First-principles data

Q: What does one-shot HSE06 on r2SCAN+rVV10 orbitals and geometries give for a freestanding (111)-oriented nonpolar Pbcn HfO2 thin film with a thickness of 5 cation layers (hkl for a 4.9 × 5.7 × 5.2 Å cell, ε_biax = -1.5%, bare) (remark: not checked against measurements; the film left that phase as it relaxed, and what it became depends on the search; the k-mesh can miss a band edge)?
A: The ionization energy averaged over both surfaces is 8.10 eV, the EA (average of both surfaces) is 2.32 eV and the computed band gap (counting any surface states) is 5.8 eV.